Calculated properties

An indium vacancy in indium gallium zinc oxide InGaZnO4 (P2/m) (Ga and Zn ordered in rows, charge 0, spin 1/2, on the In site with 6 O at a mean 2.19 Å, about C1 symmetry, nucleus: In with 6 O at 2.08 to 2.41 Å, 2.41 Å from the atom with the most spin) was studied in DD-PBE0 on HSE06 geometries (remark: the state is in doubt; the isotropic part lacks core polarization), where its indium-115 isotropic HFC constant equals -21.6 MHz and its ¹¹⁵In anisotropic HF coupling A_aniso (A∥ = A_iso + 2A_aniso) equals -0.54 MHz. Within PBEsol on HSE06 geometries, a magnesium atom occupying an indium lattice site paired with an indium vacancy in bixbyite In2O3 (Ia-3) (charge 0, spin 1, on the In site with 6 O at a mean 2.18 Å and the In site with 6 O at a mean 2.19 Å, about C1 symmetry, nucleus: In with 5 O at 2.08 to 2.18 Å, 3.62 Å from the atom with the most spin) (remark: the isotropic part lacks core polarization) is found to have an indium-115 isotropic HFC constant of -6.21 MHz and a ¹¹⁵In anisotropic HF coupling A_aniso (A∥ = A_iso + 2A_aniso) of 1.00 MHz.